Calculated properties

Q: What does r2SCAN meta-GGA give for Ga4RhNi2Sr in R-3m?
A: The imaginary part of the interband dielectric function at 0.5 eV is 31, the imaginary part of the interband dielectric function at 0.75 eV is 39, the imaginary part of the interband dielectric function at 1 eV is 21, the imaginary part of the interband dielectric function at 1.25 eV is 25, the imaginary part of the interband dielectric function at 1.5 eV is 23 and the imaginary part of the interband dielectric function at 2 eV is 12.

Q: What does r2SCAN meta-GGA give for Ga5Rh6Sc in Cmmm?
A: The imaginary part of the interband dielectric function at 3 eV is 14 and the imaginary part of the interband dielectric function at 5 eV is 8.6.

Q: What does r2SCAN meta-GGA give for GaZn3Pt4La2 in P-4m2?
A: The imaginary part of the interband dielectric function at 3 eV is 10 and the imaginary part of the interband dielectric function at 5 eV is 6.2.

Q: What does r2SCAN meta-GGA give for AuAgCa in C2/m?
A: The imaginary part of the interband dielectric function at 0.5 eV is 54, the imaginary part of the interband dielectric function at 0.75 eV is 31, the imaginary part of the interband dielectric function at 1 eV is 17, the imaginary part of the interband dielectric function at 1.25 eV is 14, the imaginary part of the interband dielectric function at 1.5 eV is 14 and the imaginary part of the interband dielectric function at 2 eV is 15.

Q: What does r2SCAN meta-GGA give for Fe3Rh4Ge in P4/mmm?
A: The imaginary part of the interband dielectric function at 0.5 eV is 23, the imaginary part of the interband dielectric function at 0.75 eV is 34, the imaginary part of the interband dielectric function at 1 eV is 35, the imaginary part of the interband dielectric function at 1.25 eV is 46, the imaginary part of the interband dielectric function at 1.5 eV is 46 and the imaginary part of the interband dielectric function at 2 eV is 35.

Q: What does r2SCAN meta-GGA give for AuRhZr2 in P4/mmm?
A: The imaginary part of the interband dielectric function at 3 eV is 8.5 and the imaginary part of the interband dielectric function at 5 eV is 11.

Task: estimate the r2SCAN+rVV10 result for Sr4Pt in Cmce.
Answer: imaginary part of the interband dielectric function at 3 eV 2.2 and imaginary part of the interband dielectric function at 5 eV 2.1

Q: What does r2SCAN meta-GGA give for Zn17Tm2 in R-3m?
A: The imaginary part of the interband dielectric function at 0.5 eV is 98, the imaginary part of the interband dielectric function at 0.75 eV is 71, the imaginary part of the interband dielectric function at 1 eV is 43, the imaginary part of the interband dielectric function at 1.25 eV is 30, the imaginary part of the interband dielectric function at 1.5 eV is 29 and the imaginary part of the interband dielectric function at 2 eV is 27.

Q: What does r2SCAN meta-GGA give for Zn5Au2Ru in I4/mmm?
A: The imaginary part of the interband dielectric function at 0.5 eV is 46, the imaginary part of the interband dielectric function at 0.75 eV is 15, the imaginary part of the interband dielectric function at 1 eV is 24, the imaginary part of the interband dielectric function at 1.25 eV is 23, the imaginary part of the interband dielectric function at 1.5 eV is 22 and the imaginary part of the interband dielectric function at 2 eV is 17.

Task: estimate the r2SCAN meta-GGA result for InPd14Sc in P4/mmm.
Answer: imaginary part of the interband dielectric function at 3 eV 12 and imaginary part of the interband dielectric function at 5 eV 5.8

Q: What does r2SCAN meta-GGA give for Al4Mg3 in R-3m?
A: The imaginary part of the interband dielectric function at 0.5 eV is 58, the imaginary part of the interband dielectric function at 0.75 eV is 69, the imaginary part of the interband dielectric function at 1 eV is 44, the imaginary part of the interband dielectric function at 1.25 eV is 64, the imaginary part of the interband dielectric function at 1.5 eV is 69 and the imaginary part of the interband dielectric function at 2 eV is 28.

Task: estimate the r2SCAN meta-GGA result for NbCr in Pm-3m.
Answer: imaginary part of the interband dielectric function at 3 eV 29 and imaginary part of the interband dielectric function at 5 eV 18

Task: estimate the r2SCAN meta-GGA result for CoScAs2 in P4/nmm.
Answer: imaginary part of the interband dielectric function at 3 eV 12 and imaginary part of the interband dielectric function at 5 eV 7.6

Q: What does r2SCAN meta-GGA give for Ba2In4Ga3Bi in P-4m2?
A: The imaginary part of the interband dielectric function at 0.5 eV is 44, the imaginary part of the interband dielectric function at 0.75 eV is 48, the imaginary part of the interband dielectric function at 1 eV is 30, the imaginary part of the interband dielectric function at 1.25 eV is 27, the imaginary part of the interband dielectric function at 1.5 eV is 30 and the imaginary part of the interband dielectric function at 2 eV is 24.

Task: estimate the r2SCAN meta-GGA result for PdNiBaSb2 in I-4m2.
Answer: imaginary part of the interband dielectric function at 0.5 eV 25, imaginary part of the interband dielectric function at 0.75 eV 13, imaginary part of the interband dielectric function at 1 eV 13, imaginary part of the interband dielectric function at 1.25 eV 19, imaginary part of the interband dielectric function at 1.5 eV 17 and imaginary part of the interband dielectric function at 2 eV 10

Q: What does r2SCAN meta-GGA give for Sn3ZnMg3 in Cmmm?
A: The imaginary part of the interband dielectric function at 0.5 eV is 127, the imaginary part of the interband dielectric function at 0.75 eV is 43, the imaginary part of the interband dielectric function at 1 eV is 41, the imaginary part of the interband dielectric function at 1.25 eV is 31, the imaginary part of the interband dielectric function at 1.5 eV is 20 and the imaginary part of the interband dielectric function at 2 eV is 11.